DFT results

HSE06 predicts that a regular Al-O bond near the interface of Al2O3 on GaN(0001) (1.6 Å into the amorphous Al2O3 from interface 1, the Ga face, (0001), of GaN against Al2O3, total charge 0, reaction: among the atoms of Al-O + HF, a step that breaks O-Al, Al-O and O-Al and forms Ga-O, O-Al, O-Al, O-Al, Al-O and Al-F) (remark: one path at one site in one model; not checked against measurements) has an E_IS relative to neutral site + HF(g) of 0.43 eV and a relative energy of the final state (zero: separated neutral site and HF gas molecule) of 0.17 eV.
HISS predicts that an O vacancy near the interface of SiO2 on Si(001) (model 2) (1.4 Å into the Si from interface 1, total charge 0, reaction: Si-Si + HF → Si-F + H-Si) (remark: one path at one site in one model; may include a change elsewhere in the stack; not checked against measurements) has an E_IS relative to neutral site + HF(g) of -0.13 eV, an E_TS − E(site⁰) − E(HF, gas) of 1.63 eV and a relative energy of the final state (zero: separated neutral site and HF gas molecule) of -0.54 eV.
RPBE gives near-interface regular Si–O bond, a-HfO2 on a-SiO2 (1.3 Å into the amorphous SiO2 from interface 1, total charge 0, reaction: Si-O + HF → Si-F + H-O) (remark: one path at one site in one model; an end point may not be fully relaxed; the path dips below its start; not checked against measurements) an E_IS relative to neutral site + HF(g) of 0.37 eV.
HISS gives a regular Si-O bond near the interface of nitrided SiO2 on 4H-SiC(11-20) (0.7 Å into the amorphous SiO2 from interface 1, total charge 0, reaction: Si-O + HF → Si-F + H-O) (remark: one path at one site in one model; an end point may not be fully relaxed; not checked against measurements) an E_IS relative to neutral site + HF(g) of 0.13 eV and an E_TS − E(site⁰) − E(HF, gas) of 1.31 eV.
HISS predicts that an O vacancy near the interface of GeO2 on Ge(001) (0.6 Å into the amorphous GeO2 from interface 1, total charge 0, reaction: Ge-Ge + HF → Ge-F + H-Ge) (remark: one path at one site in one model; the bonds that change differ from those named; may include a change elsewhere in the stack; not checked against measurements) has an E_IS relative to neutral site + HF(g) of -0.16 eV and an E_TS − E(site⁰) − E(HF, gas) of 1.02 eV.
HSE06 predicts that oxygen vacancy near the a-SiO2/a-InGaZnO4 interface (5.9 Å into the amorphous SiO2 from interface 2, total charge 0, reaction: Si-Si + HF → Si-F + H-Si) (remark: one path at one site in one model; the reactants have a lower arrangement; not checked against measurements) has an E_IS relative to neutral site + HF(g) of -0.09 eV.
r2SCAN+rVV10 gives a regular Al-O bond near the interface of Al2O3 on Al0.25Ga0.75N(0001) (1.6 Å into the amorphous Al2O3 from interface 1, the Ga face, (0001), of Al0.25Ga0.75N against Al2O3, total charge 0, reaction: among the atoms of Al-O + HF, a step that breaks O-Al, Al-F, O-H and Al-F and forms O-H, O-Al, Al-F and Al-F) (remark: one path at one site in one model; not checked against measurements) an E_IS relative to neutral site + HF(g) of -1.27 eV and a relative energy of the final state (zero: separated neutral site and HF gas molecule) of 0.91 eV.
HISS gives a regular Zn-O bond near the interface of amorphous HfO2 on amorphous InGaZnO4 (0.4 Å into the amorphous HfO2 from interface 1, total charge 0, reaction: among the atoms of Zn-O + HF, a step that breaks Ga-O, Ga-O, Zn-O, Zn-O, O-H, Hf-O and Hf-O and forms Zn-O, O-H and Hf-O) (remark: one path at one site in one model; not checked against measurements) an E_IS relative to neutral site + HF(g) of -1.38 eV and a relative energy of the final state (zero: separated neutral site and HF gas molecule) of -1.75 eV.